Relaxed structures from a DFT study of these cases:
- H2 adsorbed on amorphous MoO3 with 4.1 OH per nm² (a model of molybdenum's native oxide), carrying the product of O-H* + MoO2Br2 → O-MoO2Br* + HBr
- the reaction MoO2Br* + H2 → MoHO2* + HBr on amorphous MoO3 with 4.1 OH per nm² (a model of molybdenum's native oxide), carrying the product of O-H* + MoO2Br2 → O-MoO2Br* + HBr
- the reaction MoO2Br* + H2 → (MoO2Br·H2)* (with its H-H bond parted) on amorphous MoO3 with 4.1 OH per nm² (a model of molybdenum's native oxide), carrying the product of O-H* + MoO2Br2 → O-MoO2Br* + HBr
- the reaction MoO2Br* + H2 → MoHOBr(OH)* on amorphous MoO3 with 4.1 OH per nm² (a model of molybdenum's native oxide), carrying the product of O-H* + MoO2Br2 → O-MoO2Br* + HBr

They can include metastable forms and reference structures, such as a clean host or a free molecule. Learned potentials proposed many of the starting structures, and made any amorphous part.

A slab (BrH7Mo25O77), relaxed in r2SCAN+rVV10 with the first 43 atoms held:
110
Lattice="13 0 0 -6.5 11.2583 0 0 0 27.5" pbc="T T F"
O -2.151 4.494 6
O -0.95 9.185 7.229
O 8.567 1.091 7.396
Mo -2.117 4.834 7.626
O -1.539 6.527 7.747
O 6.435 5.624 7.984
O 9.152 5.327 8.115
O -0.499 4.087 8.322
O 10.257 3.019 8.43
O 5.813 8.746 8.506
O 2.169 2.164 8.592
O 3.189 4.625 8.637
Mo -1.074 8.255 8.609
O 0.763 7.199 8.722
Mo 8.963 1.84 8.828
O 2.924 8.847 8.979
O 7.749 3.328 9.081
Mo 7.602 5.463 9.164
O -2.623 8.65 9.317
O 4.824 2.537 9.488
Mo 2.947 3.269 9.6
O 0.022 9.267 9.84
O 9.829 0.616 9.915
O -0.38 1.605 9.937
O 7.693 7.056 9.885
Mo 1.635 8.255 9.87
Mo -0.291 3.282 9.985
O -5.095 9.765 10.029
O 7.378 1.193 10.089
Mo 6.277 8.704 10.109
O -2.503 11.09 10.23
Mo 6.331 2.698 10.397
O 1.331 3.843 10.587
O 6.424 4.612 10.554
O -1.199 6.78 10.633
O 5.244 7.024 10.683
O 5.21 9.742 10.907
Mo -3.538 9.984 10.949
O 9.081 5.018 10.977
O -1.529 3.874 11.064
O 2.178 7.141 11.236
O 3.85 4.557 11.278
O 2.118 9.838 11.312
O 3.032 2.048 11.463
Mo 9.026 0.252 11.625
O 9.056 2.45 11.697
Mo 4.898 5.77 11.886
O -2.705 8.59 11.986
O 5.97 2.444 12.055
Mo 9.66 4.035 12.284
Mo -1.504 7.229 12.257
O 7.146 8.28 12.359
O -4.088 10.896 12.35
O 10.32 0.196 12.675
O 7.537 0.513 12.847
O 0.159 7.76 12.755
O -2.13 5.74 12.945
Mo 2.761 1.682 13.145
O 0.867 2.031 13.086
O 6.138 5.15 13.07
O 3.917 6.684 13.079
Mo 1.959 7.117 13.22
O 11.085 3.053 13.452
O 4.581 0.696 13.591
O 8.604 4.396 13.623
O 3.364 3.061 13.89
O 1.488 5.652 13.898
Mo 6.284 1.172 13.981
Mo 7.116 8.391 14.092
Mo -0.538 2.3 14.277
O -1.836 7.94 14.449
O 2.218 8.278 14.449
O 6.515 2.872 14.623
O 5.736 9.344 14.646
O -4.419 9.092 14.734
O 7.155 6.734 14.841
O 2.237 0.712 14.93
Mo 6.675 4.755 14.898
H -2.156 10.623 14.946
O 12.024 0.796 15.026
H 2.881 9.608 15.128
O 6.589 0.253 15.347
O 0.017 3.37 15.487
O 3.365 10.404 15.48
O 5.226 4.993 15.679
O -2.375 10.276 15.833
H 8.606 6.721 15.875
Mo -2.4 8.265 16.04
O 9.967 2.931 16.225
O 7.874 4.672 16.247
O -3.518 6.658 16.321
Mo 4.97 10.356 16.346
Mo -4.286 10.986 16.421
O -6.004 10.574 16.65
Mo 9.745 4.467 16.905
O -1.458 5.075 16.886
O -1.109 7.946 17.041
Br 2.284 4.605 17.147
O 4.881 8.905 17.168
O -3.761 9.186 17.358
O 2.576 0.805 17.645
O 11.229 0.335 17.653
H 11.707 1.194 17.803
Mo -0.013 4.199 17.752
H -4.444 8.704 17.835
O -0.353 2.552 18.048
O 9.449 4.219 18.536
O -0.068 4.912 19.267
H 2.056 5.75 20.664
H 2.774 5.807 20.846

A slab (BrH5Mo25O77), relaxed in r2SCAN+rVV10 with the first 43 atoms held:
108
Lattice="13 0 0 -6.5 11.2583 0 0 0 27.5" pbc="T T F"
O -2.151 4.494 6
O -0.95 9.185 7.229
O 8.567 1.091 7.396
Mo -2.117 4.834 7.626
O -1.539 6.527 7.747
O 6.435 5.624 7.984
O 9.152 5.327 8.115
O -0.499 4.087 8.322
O 10.257 3.019 8.43
O 5.813 8.746 8.506
O 2.169 2.164 8.592
O 3.189 4.625 8.637
Mo -1.074 8.255 8.609
O 0.763 7.199 8.722
Mo 8.963 1.84 8.828
O 2.924 8.847 8.979
O 7.749 3.328 9.081
Mo 7.602 5.463 9.164
O -2.623 8.65 9.317
O 4.824 2.537 9.488
Mo 2.947 3.269 9.6
O 0.022 9.267 9.84
O 9.829 0.616 9.915
O -0.38 1.605 9.937
O 7.693 7.056 9.885
Mo 1.635 8.255 9.87
Mo -0.291 3.282 9.985
O -5.095 9.765 10.029
O 7.378 1.193 10.089
Mo 6.277 8.704 10.109
O -2.503 11.09 10.23
Mo 6.331 2.698 10.397
O 1.331 3.843 10.587
O 6.424 4.612 10.554
O -1.199 6.78 10.633
O 5.244 7.024 10.683
O 5.21 9.742 10.907
Mo -3.538 9.984 10.949
O 9.081 5.018 10.977
O -1.529 3.874 11.064
O 2.178 7.141 11.236
O 3.85 4.557 11.278
O 2.118 9.838 11.312
O 3.031 2.05 11.454
Mo 9.029 0.25 11.623
O 9.086 2.448 11.702
Mo 4.905 5.763 11.886
O -2.704 8.596 11.984
O 5.972 2.443 12.055
Mo 9.677 4.039 12.277
Mo -1.504 7.236 12.257
O 7.14 8.27 12.346
O -4.09 10.902 12.345
O 10.329 0.194 12.665
O 7.541 0.514 12.846
O 0.161 7.751 12.765
O -2.14 5.756 12.947
Mo 2.761 1.693 13.14
O 0.864 2.063 13.058
O 6.13 5.135 13.086
O 3.904 6.658 13.079
Mo 1.935 7.024 13.209
O 11.11 3.122 13.514
O 4.573 0.702 13.591
O 8.61 4.386 13.611
O 1.431 5.512 13.745
O 3.375 3.072 13.875
Mo 6.283 1.16 13.981
Mo 7.103 8.372 14.083
Mo -0.519 2.294 14.276
O -1.862 7.985 14.454
O 2.166 8.073 14.544
O 6.544 2.853 14.622
O 5.697 9.265 14.64
O -4.466 9.131 14.73
O 7.201 6.709 14.832
O 2.19 0.744 14.904
O 11.961 0.757 14.914
Mo 6.737 4.738 14.895
H -2.218 10.676 14.944
H 2.86 9.425 15.067
O 6.581 0.23 15.341
O 3.329 10.266 15.333
O 0.065 3.247 15.567
O 5.318 4.971 15.729
O -2.44 10.331 15.832
H 8.581 6.762 15.887
Mo -2.441 8.322 16.04
O 7.98 4.627 16.215
O -3.546 6.724 16.342
Mo 4.88 10.403 16.28
Mo -4.367 11.029 16.41
O 10.048 2.859 16.545
O -1.447 5.145 16.621
O -6.102 10.662 16.613
Mo 9.826 4.522 16.924
Br 2.401 4.865 16.882
H 10.628 1.385 17.147
O -1.153 8.03 17.052
O 4.876 9.05 17.256
O -3.834 9.246 17.346
O 10.9 0.472 17.432
O 2.492 0.857 17.623
Mo 0.119 4.584 17.62
H -4.498 8.756 17.843
O -0.109 3.075 18.324
O 9.612 4.588 18.581
O 0.049 5.659 18.905

A slab (BrH5Mo25O77), relaxed in r2SCAN+rVV10 with the first 43 atoms held:
108
Lattice="13 0 0 -6.5 11.2583 0 0 0 27.5" pbc="T T F"
O -2.151 4.494 6
O -0.95 9.185 7.229
O 8.567 1.091 7.396
Mo -2.117 4.834 7.626
O -1.539 6.527 7.747
O 6.435 5.624 7.984
O 9.152 5.327 8.115
O -0.499 4.087 8.322
O 10.257 3.019 8.43
O 5.813 8.746 8.506
O 2.169 2.164 8.592
O 3.189 4.625 8.637
Mo -1.074 8.255 8.609
O 0.763 7.199 8.722
Mo 8.963 1.84 8.828
O 2.924 8.847 8.979
O 7.749 3.328 9.081
Mo 7.602 5.463 9.164
O -2.623 8.65 9.317
O 4.824 2.537 9.488
Mo 2.947 3.269 9.6
O 0.022 9.267 9.84
O 9.829 0.616 9.915
O -0.38 1.605 9.937
O 7.693 7.056 9.885
Mo 1.635 8.255 9.87
Mo -0.291 3.282 9.985
O -5.095 9.765 10.029
O 7.378 1.193 10.089
Mo 6.277 8.704 10.109
O -2.503 11.09 10.23
Mo 6.331 2.698 10.397
O 1.331 3.843 10.587
O 6.424 4.612 10.554
O -1.199 6.78 10.633
O 5.244 7.024 10.683
O 5.21 9.742 10.907
Mo -3.538 9.984 10.949
O 9.081 5.018 10.977
O -1.529 3.874 11.064
O 2.178 7.141 11.236
O 3.85 4.557 11.278
O 2.118 9.838 11.312
O 2.998 2.055 11.452
Mo 9.028 0.253 11.626
O 9.061 2.442 11.682
Mo 4.897 5.77 11.888
O -2.697 8.59 12
O 5.999 2.466 12.062
Mo 9.66 4.027 12.278
Mo -1.507 7.221 12.259
O 7.191 8.268 12.346
O -4.108 10.896 12.337
O 10.321 0.189 12.677
O 0.159 7.761 12.751
O 7.55 0.516 12.886
O -2.136 5.724 12.933
Mo 2.738 1.692 13.137
O 0.842 1.989 13.131
O 6.138 5.154 13.073
O 3.91 6.678 13.078
Mo 1.949 7.104 13.219
O 4.591 0.77 13.432
O 11.072 3.029 13.449
O 8.595 4.37 13.615
Mo 6.239 1.175 13.946
O 3.319 3.083 13.877
O 1.474 5.633 13.879
Mo 7.204 8.374 14.08
Mo -0.572 2.272 14.306
O -1.792 7.845 14.489
O 2.216 8.249 14.464
O 6.485 2.855 14.624
O 5.823 9.317 14.649
O -4.331 9.097 14.696
O 7.247 6.711 14.831
O 2.376 0.677 14.928
Mo 6.699 4.748 14.894
O 12.009 0.759 15.049
H 2.954 9.502 15.184
O 6.389 0.209 15.345
O -0.012 3.342 15.515
O 3.444 10.281 15.567
O 5.259 5.026 15.681
H -1.407 10.649 15.808
H 8.671 6.633 15.859
O -2.242 10.149 16.017
Mo -2.326 8.166 16.092
O 10.006 2.89 16.186
O 7.89 4.612 16.241
O -3.468 6.553 16.333
Mo 5.076 10.289 16.376
Mo -4.164 10.922 16.397
O -5.901 10.583 16.613
Mo 9.76 4.396 16.926
O -1.445 5 16.998
Br 2.309 4.542 17.119
O -1.03 7.8 17.07
O 5.08 8.828 17.191
O -3.81 9.037 17.313
O 2.724 0.716 17.635
H -4.588 8.54 17.592
O 11.332 0.249 17.698
Mo 0.032 4.123 17.798
H 11.805 1.112 17.856
O -0.29 2.469 18.084
O 9.412 4.078 18.535
O 0.028 4.819 19.321

A slab (BrH7Mo25O77), relaxed in r2SCAN+rVV10 with the first 43 atoms held:
110
Lattice="13 0 0 -6.5 11.2583 0 0 0 27.5" pbc="T T F"
O -2.151 4.494 6
O -0.95 9.185 7.229
O 8.567 1.091 7.396
Mo -2.117 4.834 7.626
O -1.539 6.527 7.747
O 6.435 5.624 7.984
O 9.152 5.327 8.115
O -0.499 4.087 8.322
O 10.257 3.019 8.43
O 5.813 8.746 8.506
O 2.169 2.164 8.592
O 3.189 4.625 8.637
Mo -1.074 8.255 8.609
O 0.763 7.199 8.722
Mo 8.963 1.84 8.828
O 2.924 8.847 8.979
O 7.749 3.328 9.081
Mo 7.602 5.463 9.164
O -2.623 8.65 9.317
O 4.824 2.537 9.488
Mo 2.947 3.269 9.6
O 0.022 9.267 9.84
O 9.829 0.616 9.915
O -0.38 1.605 9.937
O 7.693 7.056 9.885
Mo 1.635 8.255 9.87
Mo -0.291 3.282 9.985
O -5.095 9.765 10.029
O 7.378 1.193 10.089
Mo 6.277 8.704 10.109
O -2.503 11.09 10.23
Mo 6.331 2.698 10.397
O 1.331 3.843 10.587
O 6.424 4.612 10.554
O -1.199 6.78 10.633
O 5.244 7.024 10.683
O 5.21 9.742 10.907
Mo -3.538 9.984 10.949
O 9.081 5.018 10.977
O -1.529 3.874 11.064
O 2.178 7.141 11.236
O 3.85 4.557 11.278
O 2.118 9.838 11.312
O 2.989 2.057 11.445
Mo 9.035 0.249 11.627
O 9.091 2.44 11.694
Mo 4.897 5.771 11.885
O -2.691 8.594 12.006
O 6.013 2.476 12.065
Mo 9.67 4.036 12.28
Mo -1.506 7.22 12.259
O 7.187 8.279 12.343
O -4.108 10.904 12.332
O 10.333 0.172 12.667
O 0.156 7.753 12.754
O 7.571 0.529 12.898
O -2.131 5.717 12.933
Mo 2.774 1.7 13.137
O 6.147 5.151 13.061
O 3.908 6.663 13.082
O 0.88 2.021 13.222
Mo 1.949 7.088 13.225
O 4.621 0.759 13.381
O 11.109 3.034 13.492
O 8.608 4.36 13.623
Mo 6.249 1.182 13.942
O 3.389 3.087 13.861
O 1.466 5.62 13.895
Mo 7.208 8.366 14.083
Mo -0.592 2.187 14.342
O -1.789 7.813 14.504
O 2.21 8.233 14.462
O 6.472 2.862 14.628
O -4.325 9.103 14.721
O 5.811 9.225 14.666
O 7.276 6.682 14.814
O 11.946 0.615 14.881
O 2.492 0.669 14.907
Mo 6.662 4.762 14.888
O 6.378 0.21 15.34
H 2.961 9.494 15.362
O 5.207 5.046 15.641
O -0.127 3.062 15.757
H 8.652 6.611 15.827
O 3.37 10.271 15.804
H -1.358 10.6 15.795
O -2.19 10.106 16.046
O 9.849 2.887 16.142
Mo -2.336 8.127 16.101
O 7.822 4.624 16.271
O -3.497 6.524 16.325
Mo -4.103 10.902 16.361
Mo 5.079 10.346 16.488
O -5.827 10.652 16.519
Mo 9.671 4.377 16.923
O -1.48 4.987 17.001
O -1.059 7.729 17.094
Br 2.171 4.363 17.257
O -3.815 9.028 17.317
O 5.275 8.909 17.352
O 2.749 0.724 17.625
H -4.621 8.552 17.553
O 11.516 0.345 17.655
Mo -0.172 3.988 17.84
H -1.415 2.851 17.941
H 1.398 1.711 18.127
H -0.178 1.324 18.166
O 0.494 2.032 18.35
O 9.282 4.079 18.526
O -0.284 4.493 19.416
